Calculated properties

O_i defect in amorphous Ga-Zn oxide, cation ratio Ga:Zn = 5:1, site hosting a peroxide anion at net defect charge 0, cation–O distances 1.98 Å (Ga) and 2.02 Å (Zn) for one atom, 1.89 Å (Ga) and 2.06 Å (Zn) for the other, electron chemical potential at the CBM, ½O2 reference state by HSE06 (relaxed in HSE06) (remark: a learned potential made the glass; not checked against measurements, and a related check on crystals missed; one site in one model) => E_f (q = -1) -0.27 eV, E_f (q = -2) -2.28 eV
wurtzite gallium nitride in No. 186, iron-cadmium pair (Fe_{Ga}–Cd_{Ga}), charge 0, spin 2, about C1 symmetry, nucleus: Ga with 4 N at 1.93 to 1.98 Å, 3.18 Å from the atom with the most spin by DFT-HSE06 (remark: the isotropic part lacks core polarization) => A_iso(⁶⁹Ga) 12.5 MHz, anisotropic part (A∥ − a_iso)/2 of the ⁶⁹Ga hyperfine interaction 1.46 MHz
Si(100)-(2×1), with one OH and one H on each dimer, and every OH on the same side of the row, O atom (in a molecule with no bond to the surface; bonded to H and C; donating an H bond to O) of intact adsorbed CF3COOH, coverage 0.85 per nm² by r²SCAN ΔSCF on r²SCAN+rVV10 geometries (remark: not checked against measurements; the surface is metastable, as it has a lower form; at best metastable, as a reacted form is lower) => ΔBE_i(O 1s) vs. gas-phase CF3COOH, O bonded to H and C -0.79 eV
CH3C(CH3)NH on the Hf/N-terminated (100) surface of HfN by detailed balance with unit sticking on rev-vdW-DF2 (remark: this method missed its lab check on binding energies) => log10(k_d/s⁻¹) for desorption at 200 °C -0.9, log10(k_d/s⁻¹) for desorption at 300 °C 2.4, log10(k_d/s⁻¹) for desorption at 400 °C 4.7